Simulation summary

hydroxylated m-HfO2(-111) surface with terminal OH, bridging OH and H2O coverages of 2.3, 2.3 and 2.3 nm⁻², surface O atom (bonded to 2 H and Hf; donating an H bond to O; 0.3 Å below the adsorbate-free surface's top heavy atom) beside reacted HBr (split into Br (on Hf) and H (on O)), θ = 0.76 nm⁻² by r2SCAN ΔSCF on r2SCAN+rVV10 geometries (remark: its lab check passed, but had no case like this; other products may be lower) → core-level O 1s binding energy (from the vacuum level of the adsorbate-free surface, calibrated to one measured line) 538.42 eV, core-level O 1s binding-energy shift (relative to the substrate's own line) 3.68 eV, initial-state part of the O 1s shift (relative to the substrate's own line) 1.94 eV, final-state (screening) part of the O 1s shift (relative to the substrate's own line) 1.74 eV